DFT results

single layer of SnS-type SnTe, in a form with the cell's two metals shifted opposite ways, on the polar form's lattice
functional: r²SCAN
remark: not checked against measurements
total energy minus that of the polar form: 39.19 meV per 4-atom cell

silicon (100)-(2×1) whose dimers each hold one OH and one hydrogen, all OH on the same side of the row, after 2.5 OH per nm² are replaced by chlorine, 1.18 nm² supercell
functional: r²SCAN+rVV10
average Bader charge, before surface modification, on surface Si atoms that receive 1 added Cl: 0.81 e
mean Bader charge of surface Si bonded to 1 added Cl, after modification: 0.64 e
mean d(Si–Si) of intact back bonds, pre-modification, surface Si receiving 1 added Cl: 2.379 Å
d_bb(Si–Si), mean over intact back bonds, after modification, surface Si bonded to 1 added Cl: 2.375 Å

Ga-doped wurtzite AlN with Ga on 16.7% of cation sites, cell and ions relaxed to zero stress, single Al₄₀Ga₈N₄₈ SQS cell
functional: HSE
open-circuit longitudinal sound velocity along the c axis: 10.44 km s⁻¹

NiSi (space group Pnma), MnP-type phase, cell edges b < a < c, stretched along [011] with zero transverse and shear stresses
functional: RPBE
remark: not well converged with the k-mesh, so an early peak may not be real
σ_true at 1% tensile strain: 2.01 GPa
σ_true at 2.5% tensile strain: 4.73 GPa
σ_true at 5% tensile strain: 7.78 GPa
σ_true at 6.2% tensile strain: 8.39 GPa
σ_true at 7.5% tensile strain: 8.55 GPa
σ_true at 10% tensile strain: 8.33 GPa

zinc-blende InP, Ta dopant on an In site, uncharged, 2 unpaired e⁻
functional: r²SCAN + T-matrix and Boltzmann transport
remark: this method missed its lab check; leaves out scattering by the defect's spin or reorientation
threshold defect concentration (10% decrease in lattice thermal conductivity κ_lat, 300 K): 1.5e+19 cm⁻³
threshold defect concentration (50% decrease in lattice thermal conductivity κ_lat, 300 K): 2.1e+20 cm⁻³

CHC(a) → CH(a) + C(a), CoAl(110), Al/Co termination
functional: rev-vdW-DF2
breaking C–C bond length in the transition state: 2.00 Å
magnitude of the TS imaginary frequency with the slab atoms held fixed: 282 cm^-1
net adsorbate charge at the transition state from Bader analysis: -2.47 e
zero-point energy contribution to the forward activation barrier: -0.05 eV

amorphous InGaZnO₄, O atom (bonded to 2 Ga and 1 Zn; 3.80 Å from the defect) at interstitial H (charge +1; as a hydroxyl; nearest metals Zn at 2.2 Å, In at 2.5 Å, In at 2.6 Å, Ga at 2.6 Å and In at 2.7 Å)
functional: r²SCAN
remark: such values missed their lab check; a learned potential made the glass
¹⁷O NMR quadrupolar coupling parameter C_Q: 4.67 MHz
asymmetry parameter of the nuclear quadrupole interaction: 0.22

H⁻ + CCl₂CCl⁺ ion-pair channel of gas-phase C₂HCl₃ under electron impact, parent molecule: trichloroethylene
functional: CCSD(T)//ωB97X-D3(BJ)
remark: not checked against measurements
thermodynamic threshold energy at 0 K: 12.83 eV

B(OH)₂-NHSiH₃ cluster model of SiBN at the second transition state of boron–nitrogen bond scission by HF₂⁻ in aqueous medium, 3 further explicit waters, etchant at 1 mol/L, associative path; at this point: 2 H transfers
functional: ωB97M-V/SMD//B3LYP-D4
Wiberg bond order (WBO) of the boron–nitrogen bond to the leaving group: 0.68
intrinsic atomic orbital partial charge on the central boron atom: 0.92 e
charge of the departing N atom in the intrinsic atomic orbital basis: -0.94 e

reaction Ti(N(CH3)2)4(g) + 4 SiH3Cl(g) → TiSi2(s) + 4 CH3NCH2(g) + 2 SiCl2(g) + 8 H2(g)
functional: ωB97M-V with measured sublimation enthalpies and rev-vdW-DF2's formation energy of the solid
remark: this method missed its lab check
enthalpy of reaction at 298 K: 6.11 eV

Cp overlayer on the (0001) face of cobalt, supercell area of 1.33 nm²
functional: rev-vdW-DF2
remark: not checked against measurements; at best metastable in rev-vdW-DF2
ΔE_f per adsorbate at 3.8 nm^-2 vs. CH₄(g) and H₂(g), mean: 5.05 eV

wurtzite AlN (space group P63mc), Mo on Al's site, charge +1, 2 unpaired electrons, no free-carrier scattering, 1e20 defects/cm³, averaged over directions
functional: r²SCAN + T-matrix and Boltzmann transport
remark: this method missed its lab check on dopants that give free carriers; leaves out scattering by the defect's spin or reorientation
κ_lat at 300 K with the defects modeled as pure mass disorder: 158 W/mK